DFT results

At the r2SCAN level, an O vacancy with added H near the interface of amorphous Al2O3 on β-Ga2O3(-201) (1.1 Å into the a-Al2O3 from interface 1) (remark: one site in one model; the passivant doesn't stay bonded at the defect; a nearby site is lower; a lower state of another sort isn't counted; the same calculation in HSE06 missed its lab check) shows a thermodynamic transition level ε(+3/+1) relative to the β-Ga2O3 VBM of 1.59 eV.